When rhombohedral RaSrSTe (space group R3m) is calculated with MS1, the volume is 37.1 Å³ per atom.

We ran GW (G0W0@r2SCAN) on rhombohedral ordered MgGa0.5Al1.5O4 (space group R3m) (-2.4% biaxial strain in the (10-10) plane) and found that its calculated band gap is 6.94 eV.

We ran DFT-PBEsol on orthorhombic Co2PtNiSi4 (space group Amm2) and found that its formation energy is -0.56 eV per atom.

When tetragonal Sc3Ir2Zn (space group P4/mmm) (on the lattice of Sc3Co2Zn) is calculated with hybrid DFT (HSE06), the density of states within about 0.2 eV of the Fermi level is 0.185 states/eV per atom.